At the DD-r2SCAN level, a N-on-Si antisite (N_Si) in β-trisilicon tetranitride (overall spin moment 0 μB when the defect charge is -3, 1 μB when it is -4, metastable arrangement when it is -3) (remark: one charge is never the lowest (negative U); the same atoms are lower as another defect; an unsure charge correction) shows a ΔQ in the one-dimensional configuration coordinate diagram (-3/-4) of 3.97 amu^½ Å and a maximum atomic displacement between charge states -3 and -4 of 0.69 Å.
According to DD-r2SCAN, a P–H defect pair (P_Si–H_i) in 4H-carborundum (at the k site of the Si sublattice, magnetization 0 μB (charge state +2) and 1 μB (charge state +1), metastable geometry in charge state +1) (remark: one charge is never the lowest (negative U); it has rearranged away from the named sites; the pair isn't bound at some charges) has a ΔQ in the one-dimensional configuration coordinate diagram (+2/+1) of 3.06 amu^½ Å and a maximum atomic displacement between charge states +2 and +1 of 0.89 Å.
At the HSE06 hybrid DFT level, interstitial N in alpha-quartz SiO2 [P3221] (net spin 1 μB at charge -2 and 0 μB at charge -3, in a metastable form at charge -2) (remark: one charge is never the lowest (negative U); an unsure charge correction) shows a ΔQ in the one-dimensional configuration coordinate diagram (-2/-3) of 8.56 amu^½ Å and a maximum atomic displacement between charge states -2 and -3 of 0.71 Å.
At the HISS level, an Au interstitial (Au_i) in monoclinic hafnium dioxide [P21/c, no. 14] (net magnetization 1 μB (q = +2), 0 μB (q = +1)) (remark: one charge is never the lowest (negative U)) shows a ΔQ in the one-dimensional configuration coordinate diagram (+2/+1) of 13.64 amu^½ Å and a maximum atomic displacement between charge states +2 and +1 of 0.90 Å.
According to DD-r2SCAN, a Cu-for-Ga substitution (Cu_Ga) in hexagonal gallium mononitride (net magnetization 1 μB (q = -1), 0 μB (q = -2)) has a ΔQ in the one-dimensional configuration coordinate diagram (-1/-2) of 1.03 amu^½ Å and a maximum atomic displacement between charge states -1 and -2 of 0.14 Å.
According to HSE06 hybrid DFT, H interstitial defect in the vicinity of the nitrided SiO2/4H-SiC{0001} polar-face interface (3.5 Å inside amorphous SiO2 from interface 1 between nitrided SiO2 and the (0001) Si face of 4H-SiC, coordinated by 1 O (q = +1) or 1 Si (q = -1)) (remark: one site in one model; a metastable level; this method missed its lab check; includes rebonding) has a ΔQ = (Σ m_i ΔR_i²)^½ between charge states 0 and -1 of 5.3 amu^½ Å.
At the HSE06 hybrid DFT level, Mg on Si's site in diamond cubic Si [Fd-3m] (net spin 3 μB at charge +1 and 2 μB at charge 0) (remark: the spin is unsure) shows a ΔQ in the one-dimensional configuration coordinate diagram (+1/0) of 1.31 amu^½ Å and a maximum atomic displacement between charge states +1 and 0 of 0.12 Å.
At the DD-r2SCAN level, an Al–vacancy defect pair (Al_Zn–Va_O) in InGaZnO4 (indium gallium zinc oxide) [P2/m, no. 10] (cation-ordered structure, O site coordinated by 3 In + 1 Zn (mean distance 2.12 Å), total magnetic moment 0 μB for q = +3 and 1 μB for q = +2) (remark: one charge is never the lowest (negative U); the pair isn't bound at some charges) shows a ΔQ in the one-dimensional configuration coordinate diagram (+3/+2) of 3.67 amu^½ Å and a maximum atomic displacement between charge states +3 and +2 of 0.18 Å.
At the HSE06 hybrid DFT level, an O vacancy near the interface of Al2O3 on 4H-SiC(0001) (4.8 Å into the amorphous Al2O3 from interface 1, the Si face, (0001), of 4H-SiC against Al2O3, at a site bonded to 4 Al) (remark: one site in one model; a lower structure may be missing; this method missed its lab check; includes rebonding) shows a ΔQ = (Σ m_i ΔR_i²)^½ between charge states +2 and 0 of 9.4 amu^½ Å.
According to HSE06 hybrid DFT, V_O defect in the interface region of a-SiO2 on a-InGaZnO4 (d = 3.3 Å from interface 1 into a-InGaZnO4, first shell 1 Ga / 1 In / 2 Zn) (remark: one site in one model; one charge is only metastable; the glass itself may hold the carrier; includes a wider rearrangement of the stack; not converged with the cell's size; a lower structure may be missing; this method missed its lab check; includes rebonding) has a ΔQ = (Σ m_i ΔR_i²)^½ between charge states +2 and 0 of 48.2 amu^½ Å.
At the DD-r2SCAN level, a Fe-for-Al substitution (Fe_Al) in α-aluminium oxide [R-3c, no. 167] (overall spin moment 2 μB when the defect charge is +1, 3 μB when it is 0, metastable arrangement when it is 0) (remark: a lower electronic state was found) shows a ΔQ in the one-dimensional configuration coordinate diagram (+1/0) of 1.35 amu^½ Å and a maximum atomic displacement between charge states +1 and 0 of 0.17 Å.
At the HSE06 hybrid DFT level, a Hg-for-Al substitution (Hg_Al) in wurtzite aluminium nitride (net magnetization 2 μB (q = +1), 1 μB (q = 0)) shows a ΔQ in the one-dimensional configuration coordinate diagram (+1/0) of 2.05 amu^½ Å and a maximum atomic displacement between charge states +1 and 0 of 0.13 Å.
According to HSE06 hybrid DFT, interstitial O near the interface of amorphous Al2O3 on amorphous InGaZnO4 (0.8 Å into the amorphous InGaZnO4 from interface 1, bonded to 1 O at charge +2, bonded to 1 Al + 1 Ga + 1 Zn at charge -2) (remark: one site in one model; a metastable level; the glass itself may hold the carrier; includes a wider rearrangement of the stack; the defect moves or rebonds away from this site; not converged with the cell's size; this method missed its lab check; includes rebonding) has a ΔQ = (Σ m_i ΔR_i²)^½ between charge states 0 and -1 of 36.1 amu^½ Å.
At the HSE06 hybrid DFT level, near-interfacial nitrogen vacancy in the Si4O5N2/Si(001) system (at a depth of 3.4 Å in amorphous Si4O5N2 from interface 1, 3-fold coordinated by Si) (remark: one site in one model; the defect moves or rebonds away from this site; includes a wider rearrangement of the stack; this method missed its lab check; includes rebonding) shows a ΔQ = (Σ m_i ΔR_i²)^½ between charge states +1 and 0 of 11.0 amu^½ Å.